{"compound": "a-InGaZnO4 (cooling rate 3 K/ps)", "system": "Ga atom (bonded to 4 O at 1.84 to 1.87 Å), quenched, defect-free, sample ID 3", "method": "r²SCAN with semicore states", "remark": "such values missed their lab check; a learned potential made the glass; the sign means little, as η is near 1", "NQCC C_Q for Ga-71 [MHz]": -16.2}